crystal, space group, method, calculated VBM–CBM gap [eV]
Sn2Pb3Si3, P3m1, RPBE, 0.0